ordered TiGe0.25Si0.75 [P21/m], neutral vacant germanium site by r2SCAN -> energy of a vacancy of the most electronegative element 2.54 eV, change of the net moment by a vacancy 1.2 μB
V5C2 [C2/c], neutral vacant carbon site by r2SCAN -> energy of a vacancy of the most electronegative element 2.88 eV, change of the net moment by a vacancy 0.00 μB
IrSnSe [P21/c], neutral vacant selenium site by r2SCAN+rVV10 -> energy of a vacancy of the most electronegative element 3.71 eV, change of the net moment by a vacancy 0.00 μB
Zn4KSb3O12 [R3], neutral vacant oxygen site by r2SCAN -> energy of a vacancy of the most electronegative element 3.43 eV, change of the net moment by a vacancy 0.00 μB
Zn2SiO4 [Pbca], neutral O vacancy by r2SCAN -> energy of a vacancy of the most electronegative element 5.15 eV, change of the net moment by a vacancy 0.00 μB
Nb3N [Pnma], neutral vacant nitrogen site by r2SCAN -> energy of a vacancy of the most electronegative element 4.34 eV, change of the net moment by a vacancy 0.00 μB
Hf3ZrN2 [C2/m], neutral N vacancy by r2SCAN -> energy of a vacancy of the most electronegative element 4.10 eV, change of the net moment by a vacancy 0.00 μB
In2TeSe4 [I4/m], neutral vacant selenium site by r2SCAN+rVV10 -> energy of a vacancy of the most electronegative element 1.72 eV, change of the net moment by a vacancy 0.00 μB